Simulation summary

* zinc tantalate (ZnTa2O6) (Pbcn, no. 60): HSE06, of the electrons alone, at long wavelengths birefringence 0.062, real part of the refractive index 2.152
* Y2Hf2O7 (Ama2): HSE06, of the electrons alone, at long wavelengths birefringence 0.037, real part of the refractive index 1.993
* Zr2Sb2O7 (C2/c, no. 15): r2SCAN, of the electrons alone, at long wavelengths birefringence 0.128, real part of the refractive index 2.276
* Y2HfO5 (C2/c): HSE06, of the electrons alone, at long wavelengths birefringence 0.071, real part of the refractive index 1.926
* yttrium zirconium oxide (Y2ZrO5) (Cmcm, no. 63): r2SCAN, of the electrons alone, at long wavelengths birefringence 0.048, real part of the refractive index 1.909
* BePb2Si2O7 (P-421m, no. 113): r2SCAN, of the electrons alone, at long wavelengths birefringence 0.062, real part of the refractive index 1.956
* LuHfTaO6 (Pc): HSE06, of the electrons alone, at long wavelengths birefringence 0.062, real part of the refractive index 2.046
* M-gadolinium tantalate: HSE06, on the structure from r2SCAN, of the electrons alone, at long wavelengths birefringence 0.107, real part of the refractive index 2.039
* LaAsO4 (I41/a): HSE06, of the electrons alone, at long wavelengths birefringence 0.019, real part of the refractive index 1.879
* Ca2DyTaO6 (Pc): r2SCAN, of the electrons alone, at long wavelengths birefringence 0.053, real part of the refractive index 1.998
* aluminum tantalate (AlTaO4) (C2/m, no. 12): r2SCAN, of the electrons alone, at long wavelengths birefringence 0.087, real part of the refractive index 1.910
* B-type yttria: r2SCAN, of the electrons alone, at long wavelengths birefringence 0.040, real part of the refractive index 2.009 [measured: refractive index 1.97 (B, at 589 nm)]
* LaTaO4 (Cmc21): r2SCAN, of the electrons alone, at long wavelengths birefringence 0.068, real part of the refractive index 2.166
* Nd3GdAl4O12 (Pm): HSE06, on the structure from r2SCAN, of the electrons alone, at long wavelengths birefringence 0.037, real part of the refractive index 2.008
* neodymium aluminate (NdAlO3) (Imma, no. 74): r2SCAN, of the electrons alone, at long wavelengths birefringence 0.047, real part of the refractive index 2.060
* Sc2Hf2O7 (C2221): HSE06, of the electrons alone, at long wavelengths birefringence 0.053, real part of the refractive index 2.036